compound  symmetry  functional  calculated VBM–CBM gap [eV]
monoclinic C₁₃H₈F₂O  C2/c, #15  r²SCAN+rVV10  3.13
monoclinic PbYbF₅  C2/c, #15  HSE06  5.29